{"formula": "Cd2SeTe", "sg": "P3m1", "xc": "DFT (PBE)", "remark": "without LO-TO splitting", "highest phonon wavenumber at q = 0 (without LO–TO splitting) [1/cm]": 164}
{"formula": "Hf2Zr3Ti2N7 (hafnium zirconium titanium nitride)", "sg": "C2/m, No. 12", "case": "-2% uniaxial strain along [001]", "xc": "DFT (PBEsol)", "theoretical E_gap [eV]": 0.00}